Simulation summary

compound & system & theory & remark & result \\
\hline
amorphous SiO2 with 4.1 OH per nm² & reaction O-H* + SiH3(NSi2H6) → O-SiH2(NSi2H6)* + H2 (first ligand exchange), 1.45 nm² cell & transition-state theory on HSE06-D3(BJ)//r2SCAN+rVV10 & r2SCAN+rVV10 missed its lab check on barriers; one patch of a glass that a learned potential made & lg(k/s⁻¹), adsorbed state → TS, at 300 °C -1.3; lg(k/s⁻¹), adsorbed state → TS, at 400 °C 0.6 \\
slab of Si(111) in which every first-layer atom is bonded to one CH$_{3}$ & etch step (*Si)3Si(CH3) + HF(g) + HF(g) → (*Si)2SiF(CH3) + *SiH + HF(g) (HF breaking the Si-Si back bond, with a second HF as the proton's relay), A$_{cell}$ = 1.15 nm² & transition-state theory on rev-vdW-DF2//r2SCAN+rVV10 & r2SCAN+rVV10 missed its lab check on barriers & log₁₀[k(25 °C)/s⁻¹] for reaction from the adsorbed complex -19.1; log₁₀[k(250 °C)/s⁻¹] for reaction from the adsorbed complex -6.9; log₁₀[k(600 °C)/s⁻¹] for reaction from the adsorbed complex -0.5 \\
H-covered Si(001)-2×1, with its top layer of Ge & reaction H* + H* → H2(g) (recombinative desorption) at the two atoms of one dimer (Ge-H and Ge-H), in-plane supercell area 2.36 nm² & transition-state theory on ωB97M-V//r2SCAN+rVV10 & r2SCAN+rVV10 missed its lab check on barriers & log k (base 10, s⁻¹), 400 °C -5.3; log k (base 10, s⁻¹), 600 °C -0.9; log k (base 10, s⁻¹), 800 °C 1.8; log k (base 10, s⁻¹), 1000 °C 3.7 \\
hydrogen-passivated silicon (001) 2×1 surface with one Sb neighbour in the top layer, at the nearest equivalent site not bonded to the reaction site & reaction H* + H* → H2(g) (recombinative desorption) at neighbouring atoms of two dimers in one row (Si-H and Si-H), no H on Sb, 2.36 nm² surface cell & transition-state theory on RPBE//r2SCAN+rVV10 & r2SCAN+rVV10 missed its lab check on barriers & log k (base 10, s⁻¹), 400 °C -1.6; log k (base 10, s⁻¹), 600 °C 2.0; log k (base 10, s⁻¹), 800 °C 4.3; log k (base 10, s⁻¹), 1000 °C 5.9 \\
hydroxylated α-Al2O3(0001), with 15.3 bridging OH per nm² & reaction O-H* + HfCl4 → O-HfCl3* + HCl (first ligand exchange), 1.37 nm² cell & transition-state theory on ωB97M-V//r2SCAN+rVV10 & r2SCAN+rVV10 missed its lab check on barriers & lg(k/s⁻¹), adsorbed state → TS, at 100 °C -1.3; lg(k/s⁻¹), adsorbed state → TS, at 200 °C 1.7; lg(k/s⁻¹), adsorbed state → TS, at 300 °C 3.7; lg(k/s⁻¹), adsorbed state → TS, at 400 °C 5.1 \\
clean Si$_{0.75}$Ge$_{0.25}$(001)-(2×1) strained to Si (−1.0%) & reaction SiH4(g) → SiH3* + H* (dissociative adsorption) at the two atoms of one dimer (bare Si and bare Si), in-plane supercell area 2.36 nm² & transition-state theory on r2SCAN+rVV10 & this method missed its lab check on barriers; one random arrangement of the alloy & lg(k/s⁻¹), adsorbed state → TS, at 800 °C 10.3; lg(k/s⁻¹), adsorbed state → TS, at 1000 °C 10.6 \\
β-ZrF4(100) & ligand transfer F* + Hhfac → hfac* + HF, which hands hfac to a top Zr atom (originally bonded to 6 F), 1.54 nm² cell & transition-state theory on r2SCAN+rVV10 & this method missed its lab check on barriers; the products lie above the transition state & log10 of the rate coefficient in s⁻¹ for crossing the activation barrier from the adsorbed state, 150 °C 6.5; log10 of the rate coefficient in s⁻¹ for crossing the activation barrier from the adsorbed state, 250 °C 7.7; log10 of the rate coefficient in s⁻¹ for crossing the activation barrier from the adsorbed state, 350 °C 8.5 \\
otherwise clean Ge(001)-2×1, strained by −3.0% in its plane & reaction BH2* → BH* + H* (decomposition of an adsorbed fragment; the group's H moves to a surface Ge atom that is two bonds from its site, and its B atom bonds to a surface Ge atom that is bonded to its site) at the two atoms of one dimer (Ge-BH2 and Ge-H), 2.41 nm² cell & transition-state theory on r2SCAN+rVV10 & this method missed its lab check on barriers; the surface rearranged as it relaxed & log k (base 10, s⁻¹), 300 °C -0.5; log k (base 10, s⁻¹), 400 °C 1.5; log k (base 10, s⁻¹), 500 °C 3.0 \\
bare Ru(0001) surface & reaction MoCl5 → MoCl4* + Cl* (dissociative adsorption), in-plane supercell area 1.01 nm² & transition-state theory on RPBE//r2SCAN+rVV10 & r2SCAN+rVV10 missed its lab check on barriers & lg(k/s⁻¹), adsorbed state → TS, at 100 °C 11.3; lg(k/s⁻¹), adsorbed state → TS, at 200 °C 11.7; lg(k/s⁻¹), adsorbed state → TS, at 300 °C 11.9; lg(k/s⁻¹), adsorbed state → TS, at 400 °C 12.0 \\
NH$_{2}$/NH-terminated β-Si$_{3}$N$_{4}$(0001) (6.0 and 6.0 nm⁻², respectively) & etch step (*N)2(*NH)Si(NH2) + HF(g) + HF(g) → (*N)2(*NH)SiF + HF(g) + NH3(g) (HF replacing NH2, with a second HF as the proton's relay), 1.50 nm² slab cell & transition-state theory on ωB97M-V//r2SCAN+rVV10 with a CCSD(T) cluster correction & r2SCAN+rVV10 missed its lab check on barriers; a higher saddle may lie on the way; the saddle covers only a later part of the step & log10 k (k in s⁻¹) at 25 °C, starting from an intermediate -7.4; log10 k (k in s⁻¹) at 250 °C, starting from an intermediate 1.3; log10 k (k in s⁻¹) at 600 °C, starting from an intermediate 5.9 \\
bare Ir(111) & reaction Cu(acac)2 → Cu(acac)* + acac* (dissociative adsorption), 1.02 nm² cell & transition-state theory on rev-vdW-DF2//r2SCAN+rVV10 & r2SCAN+rVV10 missed its lab check on barriers; a higher saddle may lie on the way; a lower path may exist; crowded by its periodic images; the saddle covers only a later part of the step & decadic logarithm of the kinetic constant in 1/s from the starting configuration of the reaction path at 100 °C 11.5; decadic logarithm of the kinetic constant in 1/s from the starting configuration of the reaction path at 200 °C 11.7; decadic logarithm of the kinetic constant in 1/s from the starting configuration of the reaction path at 300 °C 11.8; decadic logarithm of the kinetic constant in 1/s from the starting configuration of the reaction path at 400 °C 11.9 \\
clean Si(001)-(2×1) surface, ε$_{xx}$ = ε$_{yy}$ = +3.0% & reaction C (adatom) + Si (top layer) → C (top layer) + Si (adatom) (an adatom's exchange into the top layer), in-plane supercell area 2.51 nm² & transition-state theory on RPBE//r2SCAN+rVV10 & not checked against measurements; a bare dimer is flat rather than buckled in some state; on this stretched face a flat dimer may be lower & log k (base 10, s⁻¹), 400 °C 6.5; log k (base 10, s⁻¹), 600 °C 8.0; log k (base 10, s⁻¹), 800 °C 9.0; log k (base 10, s⁻¹), 1000 °C 9.6 \\
monoclinic HfO$_{2}$(001) ALD starting surface with 7.6 bridging hydroxyls (OH) per nm² & reaction O-H* + Ti(OiPr)4 → O-Ti(OiPr)3* + iPrOH (first ligand exchange), in-plane supercell area 1.06 nm² & transition-state theory on ωB97M-V//r2SCAN+rVV10 & r2SCAN+rVV10 missed its lab check on barriers; a lower path may exist; crowded by its periodic images & lg(k/s⁻¹), adsorbed state → TS, at 100 °C 8.2; lg(k/s⁻¹), adsorbed state → TS, at 200 °C 9.2; lg(k/s⁻¹), adsorbed state → TS, at 300 °C 9.8; lg(k/s⁻¹), adsorbed state → TS, at 400 °C 10.3 \\
clean Si(001)-2×1, strained by −3.0% in its plane & reaction S (adatom) + Si (top layer) → S (top layer) + Si (adatom) (an adatom's exchange into the top layer), 2.22 nm² cell & transition-state theory on HSE06-D3(BJ)//r2SCAN+rVV10 & not checked against measurements & log k (base 10, s⁻¹), 400 °C 1.6; log k (base 10, s⁻¹), 600 °C 4.2; log k (base 10, s⁻¹), 800 °C 5.9; log k (base 10, s⁻¹), 1000 °C 7.0 \\
F-covered bixbyite In$_{2}$O$_{3}$(111) with 3.4 F atoms per nm² & ligand transfer F* + Sn(acac)2 → acac* + SnF(acac), which hands acac to a top In atom (originally bonded to 3 O and 3 F), 1.78 nm² slab cell & transition-state theory on r2SCAN+rVV10 & this method missed its lab check on barriers; a higher saddle may lie on the way; a lower path may exist; the barrier may be largely the molecule's release from another site; the products lie above the transition state & log10 of the rate coefficient in s⁻¹ for crossing the activation barrier from the adsorbed state, 150 °C 2.0; log10 of the rate coefficient in s⁻¹ for crossing the activation barrier from the adsorbed state, 250 °C 4.1; log10 of the rate coefficient in s⁻¹ for crossing the activation barrier from the adsorbed state, 350 °C 5.5 \\
(111) surface of gold carrying 5.2 Cl per nm² on the terrace & etch step *AuCl + *Cl → AuCl2(g) (the Au is an adatom, and takes Cl from the terrace), 1.16 nm² slab cell & transition-state theory on rev-vdW-DF2//r2SCAN+rVV10 & not checked against measurements; the products lie above the transition state & base-10 logarithm of the rate constant over the barrier, in s⁻¹, at 25 °C 8.8; base-10 logarithm of the rate constant over the barrier, in s⁻¹, at 250 °C 10.4; base-10 logarithm of the rate constant over the barrier, in s⁻¹, at 600 °C 11.2 \\